Simulation summary

With PET-MAD-S 1.6 (machine-learned potential), we obtain for NbZr$_2$B$_4$ (Immm, orthorhombic) (remark: without LO-TO splitting) an ω$_{max}$(Γ) of 755 cm^-1.

Calculations on Al$_3$PtNb$_2$ (R$\bar{3}$m, rhombohedral) with DFT-HSE06 (remark: without LO-TO splitting) yield an ω$_{max}$(Γ) of 537 cm^-1.